{"formula": "gas-phase dissociative ionization e⁻ + WCpH2 → WCpH⁺ + H + 2 e⁻", "xc": "B2GP-PLYP-D3(BJ)//ωB97X-D3(BJ)", "remark": "not checked against measurements; a ground state's spin is unsure", "thermochemical threshold energy at 0 K [eV]": 9.20}
{"formula": "Si3N4 (amorphous, 4.3 F and 4.3 NH per nm² of surface)", "case": "reaction Mo(CO)6 → Mo(CO)5* + CO, A = 1.16 nm², P = 10 Pa", "xc": "transition-state theory on ωB97M-V//r2SCAN+rVV10", "remark": "r2SCAN+rVV10 missed its lab check on sticking probabilities; its edge-sharing tetrahedra may be unusually reactive; one patch of a glass that a learned potential made; the slab has a lower form", "Arrhenius activation energy of the reaction from the adsorbed state (250 °C) [eV]": 1.27, "log10 of the rate constant of the reaction from the adsorbed state in s⁻¹ (250 °C)": 0.9, "log10 of the reverse rate constant in s⁻¹ (250 °C)": 4.8, "log10 of the reaction probability per collision (250 °C)": -10.7}